Simulation summary

amorphous indium gallium zinc oxide with an atomic ratio of In:Ga:Zn = 2:3:1, Ga atom (bonded to 4 O at 1.80 to 1.95 Å), defect-free quenched configuration #1 / HSE06 on r²SCAN geometries (remark: such values missed their lab check; a learned potential made the glass) / quadrupole coupling C_Q of ⁷¹Ga: 21.1 MHz
amorphous InGaZnO4 (cooled at 3 K/ps), Ga atom (bonded to 4 O; 2.80 Å from the defect) at interstitial H (charge -1; as a hydroxyl; nearest metals Zn at 2.3 Å, Ga at 2.3 Å, In at 2.5 Å, Ga at 2.8 Å and In at 2.8 Å) / r2SCAN (remark: such values missed their lab check; a learned potential made the glass; it may ionize in a larger cell; metals trap two of the electrons, and in HSE06 such forms are almost never as stable as charge +1) / quadrupole coupling C_Q of ⁷¹Ga: 24.9 MHz / field-gradient asymmetry η: 0.73
amorphous indium gallium zinc oxide with an atomic ratio of In:Ga:Zn = 1:3:2, Ga atom (bonded to 4 O at 1.84 to 1.93 Å), defect-free quenched configuration #2 / LAK on r²SCAN geometries (remark: such values missed their lab check; a learned potential made the glass) / quadrupole coupling C_Q of ⁷¹Ga: 15.9 MHz
amorphous indium gallium zinc oxide with an atomic ratio of In:Ga:Zn = 1:3:6, Ga atom (with a share of the trapped electrons; neighbours O at 1.87, 1.91 and 1.96 Å; nearest metal In at 2.73 Å; 4.15 Å from the defect) at interstitial H (charge -1; as a hydroxyl; nearest metals Ga at 2.4 Å, Zn at 2.6 Å, In at 2.7 Å, In at 2.7 Å and Zn at 3.0 Å) / r2SCAN (remark: such values missed their lab check; a learned potential made the glass; metals trap two of the electrons, and in HSE06 such forms are almost never as stable as charge +1) / quadrupole coupling C_Q of ⁷¹Ga: 17.1 MHz / field-gradient asymmetry η: 0.60